Simulation summary

With HISS + transition-state theory with r²SCAN prefactors, we obtain for interstitial H in amorphous Ga-Zn oxide (Ga:Zn = 1:1) (mean over samples) (remark: a learned potential made the glass; the activation energy is too high, to judge by measurements) a base-10 logarithm of the defect diffusivity in cm²/s at 100 °C, Fermi energy at the conduction band edge, with trapping at charge -1 of -24.1, a base-10 logarithm of the defect diffusivity in cm²/s at 200 °C, Fermi energy at the conduction band edge, with trapping at charge -1 of -19.2 and a base-10 logarithm of the defect diffusivity in cm²/s at 300 °C, Fermi energy at the conduction band edge, with trapping at charge -1 of -16.0.

With HISS + transition-state theory with r²SCAN prefactors, we obtain for H interstitial in amorphous In-Si-O (In:Si = 5:1) (155-atom sample no. 4) (remark: a learned potential made the glass; the activation energy is too high, to judge by measurements on In-Ga-Zn oxides) a log₁₀(D / cm² s⁻¹) in charge state +1 at 100 °C of -19.7, a log₁₀(D / cm² s⁻¹) in charge state +1 at 200 °C of -15.8, a log₁₀(D / cm² s⁻¹) in charge state +1 at 300 °C of -13.2 and a log₁₀(D / cm² s⁻¹) in charge state +1 at 400 °C of -11.4.